PbInZn4Si2As8 (Amm2) was studied in r2SCAN meta-GGA, where its Pb–neighbour distance averaged over the 4 closest atoms equals 2.719 Å.

PbSrBaS4 (P21/m) was studied in r2SCAN meta-GGA, where its Pb–neighbour distance averaged over the 4 closest atoms equals 2.471 Å.

PbSnCd2PAs3 (P1) was studied in r2SCAN meta-GGA, where its Pb–neighbour distance averaged over the 4 closest atoms equals 2.697 Å.

Pb3Si3C4Ge2 (Cm) was studied in r2SCAN meta-GGA, where its Pb–neighbour distance averaged over the 4 closest atoms equals 2.587 Å.